Simulation summary

With optB88-vdW on rev-vdW-DF2 geometries, we obtain for an ordered monolayer of the alkyne C20H38 (R-C≡CH → RCC* + ½ H2, R = octadecyl) on clean copper (111) surface (surface density 4.55 molecules per nm², 1 in each cell) (remark: not checked against measurements) an energy change per molecule on reaction of the gas with the uncoated surface (negative if energy is released) of -2.72 eV.